First-principles data

r2SCAN+SOC run on A15 GeV3 (Pm-3n), substitutional Na impurity at the Ge site (Na_{Ge}), 1 in 8 finished: density of states within about 0.4 eV of the Fermi level = 1.126 states/eV per atom
HSE06 run on Pt2RuSc3, slab model of the (10-10) surface, about 12 Å thick ({211} on the underlying cubic axes) finished: density of states within about 0.2 eV of the Fermi level = 0.380 states/eV per atom
EAM (force field) run on rhombohedral AgCu3Ni (R3m) finished: volume = 13 Å³/atom
r2SCAN+rVV10 run on CoS2O6F2 (P-3) (remark: doubtful) finished: lattice constant c = 6.658 Å, mean spacing of the layers = 6.658 Å
PBEsol run on orthorhombic LaO3Y(100) surface (Pnma), 9.1 Å film finished: surface energy = 1.0 J/m2
HSE06 run on CsTl4I5 (Immm), (010) surface, 10.6 Å film finished: theoretical band gap = 3.4 eV
HSE06 run on tetragonal H2Ra2Te(101) surface (I4/mmm), 12.7 Å film finished: ionization potential = 2.9 eV
rVV10 run on monoclinic Nb2PdS4Se2 (C2/m), substitutional Ga impurity at the Pd site (Ga_{Pd}), 1 in 5 finished: substitution energy = 0.5 eV
r²SCAN run on monoclinic MoSe10Ta4 (Cm), substitutional Nb impurity at the Ta site (Nb_{Ta}) (site 3 of 4), 1 in 12 finished: density of states within about 0.4 eV of the Fermi level = 0.525 states/eV per atom
PBEsol run on orthorhombic Al8Cu4Yb (Immm), neutral missing Al atom (v_{Al}) (14-fold site), 26-atom cell (remark: doubtful: it relaxed to a cell whose proportions differ from the given one's by over 8%) finished: density of states within about 0.4 eV of the Fermi level = 0.763 states/eV per atom
r²SCAN run on tetragonal CoSc2Si2(100) surface (P4/mbm), 9.1 Å film finished: work function = 3.5 eV
PBEsol run on monoclinic AgCuO2(001) surface (P2_1/c), 12.0 Å film finished: surface energy = 0.9 J/m2
PBEsol run on orthorhombic CoFe2Mn2(010) surface (Fmmm), 3.9 Å film finished: surface energy = 2.8 J/m2
PBEsol run on In5SnSbAs2Te (P1) finished: formation energy = -0.1 eV/atom
LDA (VWN) run on tetragonal BaNb7O9 (P4/mmm) finished: density of states within about 0.4 eV of the Fermi level = 0.282 states/eV per atom
AM05+U run on triclinic Ge2O12SiZn6 (P1) finished: electron effective mass = 0.33 m_e
r²SCAN run on orthorhombic BiInO4 (Cmmm) finished: lattice constant a = 6.806 Å, lattice constant b = 7.062 Å, lattice constant c = 3.355 Å, density = 7.987 g/cm³, mean distance to the nearest neighbour = 2.107 Å, mean distance from Bi to its 6 nearest neighbours = 2.122 Å
PBEsol run on trigonal Co2Fe2NiPt (P-3m1) finished: elastic constant C13 = 111.5 GPa, elastic constant C33 = 479.1 GPa, elastic constant C44 = 49.94 GPa, largest spin moment on one atom = 2.742 μB, Poisson's ratio (Hill average) = 0.344, longitudinal speed of sound in a polycrystal = 5.410 km/s
PBEsol run on trigonal Ga6PSb5 (P3m1), neutral Sb self-interstitial (Sb_{i}), 36-atom cell, from the pure elements finished: formation energy = 1.4 eV
BLYP run on Sc6ZrS8 (Fm-3m), Se substituting for S (6-fold site), 1 in 32 (remark: doubtful: it includes the strain energy of another functional's geometry) finished: substitution energy = 0.7 eV
BEEF-vdW run on monoclinic Cu7Rh3(110) surface (C2/m), 10.5 Å film finished: work function = 4.9 eV
HSE06 run on tetragonal Fe8Pt(100) surface (I4/mmm), 17.1 Å film finished: magnetic moment = 2.7 μB/atom
HSE06 run on hexagonal Al2LaPt3 (P6/mmm), substitutional Pb impurity at the Al site (Pb_{Al}), 1 in 12 finished: substitution energy = 2.6 eV
r2SCAN+SOC run on rhombohedral FeNi6 (R-3) finished: magnetic moment = 1.0 μB/atom